{"formula": "PbAt2", "sg": "R-3m", "xc": "LDA", "heat of formation [eV atom⁻¹]": -0.7}
{"formula": "SnBiS", "sg": "C2/m", "xc": "r2SCAN+rVV10", "heat of formation [eV atom⁻¹]": -0.2}
{"formula": "KBaP", "sg": "F-43m", "xc": "BLYP", "heat of formation [eV atom⁻¹]": -0.9}
{"formula": "Bi2RuFeO6", "sg": "C2/m", "xc": "PBEsol", "heat of formation [eV atom⁻¹]": -1.0}
{"formula": "Sr3In2SnGe", "sg": "Imm2", "xc": "BEEF-vdW", "remark": "doubtful: it includes the strain energy of another functional's geometry", "heat of formation [eV atom⁻¹]": -0.5}
{"formula": "MgPb2SSe2", "sg": "Cmc21", "xc": "LDA", "remark": "doubtful: it includes the strain energy of another functional's geometry", "heat of formation [eV atom⁻¹]": -0.8}
{"formula": "C2H6Zn", "sg": "P21/c", "xc": "r2SCAN+SOC", "remark": "doubtful: it includes the strain energy of another functional's geometry", "heat of formation [eV atom⁻¹]": -0.1}
{"formula": "TiCo2NiSi5", "sg": "P3m1", "xc": "PBEsol", "heat of formation [eV atom⁻¹]": -0.6}
{"formula": "Ag2CuSn", "sg": "Fm-3m", "xc": "PBEsol", "heat of formation [eV atom⁻¹]": 0.1}
{"formula": "YAl2Hf3C5N", "sg": "P1", "xc": "r2SCAN", "heat of formation [eV atom⁻¹]": -0.6}
{"formula": "HfSnS4", "sg": "P-4m2", "xc": "TPSS", "remark": "doubtful: it includes the strain energy of another functional's geometry", "heat of formation [eV atom⁻¹]": -1.0}
{"formula": "SrMnSeO6", "sg": "P312", "xc": "PBEsol", "heat of formation [eV atom⁻¹]": -1.8}
{"formula": "FePd3Ni4", "sg": "I4/mmm", "xc": "PET-OMat-S (machine-learned potential)", "heat of formation [eV atom⁻¹]": 0.0}
{"formula": "TiSi3VC5", "sg": "P3m1", "xc": "r2SCAN", "heat of formation [eV atom⁻¹]": -0.2}
{"formula": "K2CdPb", "sg": "Cmcm", "xc": "PET-MAD-S 1.6 (machine-learned potential)", "heat of formation [eV atom⁻¹]": -0.3}
{"formula": "AgNCO", "sg": "Cm", "xc": "SevenNet-l3i5 (machine-learned potential)", "remark": "doubtful: it includes the strain energy of another functional's geometry", "heat of formation [eV atom⁻¹]": 0.3}